Simulation summary

Cs2InCrI6 [Fm-3m] was studied in r2SCAN, where its mass density equals 4.63 g/cm^3, its energy relative to competing phases equals 23 meV atom⁻¹ and its crystal binding energy relative to isolated atoms equals 2.58 eV atom⁻¹.